antiperovskite Yb3SnO [Pm-3m]
functional: PBEsol
energy to lift an f electron into the empty bands, in the Hubbard-I limit: 0.6 eV

FePuC$_{2}$ [Amm2, #38]
functional: PBEsol
energy to lift an f electron into the empty bands, in the Hubbard-I limit: 1.1 eV

EuLaAsSe [P4/mmm, #123]
functional: PBEsol
energy to lift an f electron into the empty bands, in the Hubbard-I limit: 1.2 eV

Li2CeP2 [P-3m1]
functional: PBEsol
energy to lift an f electron into the empty bands, in the Hubbard-I limit: 0.7 eV